DFT results

1. Ca2GeO8SiSr2 (C2): r²SCAN highest zone-centre vibration of the computed cell 895.0 cm⁻¹, energy of mixing from Sr4SiGeO8 and Ca4SiGeO8 in the F222 structure -1.778 meV/atom
2. Cl6CuLiSr (P312): HSE06 highest zone-centre vibration of the computed cell 275.4 cm⁻¹, largest spin moment on one atom 0.854 μB
3. BaH3In3Sn3Sr2 (R3): HSE06 highest zone-centre vibration of the computed cell 1121 cm⁻¹, energy of mixing from BaInSnH and SrInSnH in the P3m1 structure 0.203 meV/atom
4. wurtzite-stannite Cu2GeHgS4: PBEsol highest zone-centre vibration of the computed cell 380.0 cm⁻¹
5. CdPt2Sc (Fmmm): MACE-MPA-0 (machine-learned potential) highest zone-centre vibration of the computed cell 244.7 cm⁻¹
6. antifluorite sodium selenide: PBEsol highest zone-centre vibration of the computed cell 226.7 cm⁻¹
7. w-boron arsenide: PBEsol highest zone-centre vibration of the computed cell 722.1 cm⁻¹
8. C8Ca3Mg (Immm): r²SCAN highest zone-centre vibration of the computed cell 2026 cm⁻¹
9. B2Cs6OS5 (Pm): PBEsol highest zone-centre vibration of the computed cell 1286 cm⁻¹, energy of mixing from Cs3BO3 and Cs3BS3 in the P63/m structure 0.962 meV/atom, hole mass (harmonic mean over directions) 2.855 m_e
10. ordered Si0.5Ge0.5Cl2 (Pmn2_1): r2SCAN+D3(BJ) highest zone-centre vibration of the computed cell 609.9 cm⁻¹, energy of mixing from SiCl2 and GeCl2 in the Pnma structure 0.260 meV/atom
11. Sr4O2IBr3 (Cm): r²SCAN highest zone-centre vibration of the computed cell 466.8 cm⁻¹, energy of mixing from Sr2OI2 and Sr2OBr2 in the Ibam structure 7.836 meV/atom
12. BeFH (I2_12_12_1): LDA (remark: doubtful: it relaxed to a cell whose proportions differ from the given one's by over 8%) highest zone-centre vibration of the computed cell 1994 cm⁻¹
13. SSeSi (P2_1): MACE-MPA-0+D3(BJ) (machine-learned potential) highest zone-centre vibration of the computed cell 521.1 cm⁻¹, energy of mixing from SiS2 and SiSe2 in the P21/c structure 7.830 meV/atom
14. HfRu2Y (P4/mmm): MACE-MPA-0 (machine-learned potential) highest zone-centre vibration of the computed cell 187.0 cm⁻¹
15. BaCaMo2O8 (I-4): r²SCAN highest zone-centre vibration of the computed cell 907.1 cm⁻¹, energy of mixing from BaMoO4 and CaMoO4 in the I41/a structure 35.13 meV/atom
16. Na4Cl3Br (Pm-3m): r²SCAN highest zone-centre vibration of the computed cell 202.5 cm⁻¹
17. Cu4KO4Rb3 (Imm2): HSE12s highest zone-centre vibration of the computed cell 630.7 cm⁻¹, energy of mixing from KCuO and RbCuO in the Cmcm structure 3.687 meV/atom
18. CdMn3Te4 (P-43m): HSE06 (remark: not the ground state) highest zone-centre vibration of the computed cell 185.6 cm⁻¹, largest spin moment on one atom 4.693 μB, energy of mixing from CdTe and MnTe in the F-43m structure -4.489 meV/atom
19. lithium aluminum telluride (P3m1): vdW-DF3-opt1 highest zone-centre vibration of the computed cell 367.0 cm⁻¹
20. germania (C2/c): r²SCAN highest zone-centre vibration of the computed cell 966.6 cm⁻¹
21. B3 magnesium sulphide: r²SCAN highest zone-centre vibration of the computed cell 346.4 cm⁻¹
22. As2P2SiSnZn2 (P1): PBEsol highest zone-centre vibration of the computed cell 448.2 cm⁻¹, energy of mixing from Zn2SnSiAs4 and Zn2SnSiP4 in the I-4 structure 2.592 meV/atom
23. potassium hydrogen sulfide (P1): PBEsol highest zone-centre vibration of the computed cell 3986 cm⁻¹
24. KYIn2I2Cl4 (P1): HSE06 highest zone-centre vibration of the computed cell 249.2 cm⁻¹